Simulation summary

α-Al2O3 in R-3c, Zr-for-Al substitution, charge +1, atom: Al with 6 O at 1.81 to 2.01 Å, 2.9 Å from the defect
functional: r²SCAN
ground-state partial charge on aluminum from Bader analysis: 2.51 e
Bader charge difference Δq of Al (defective minus pristine crystal): 0.00 e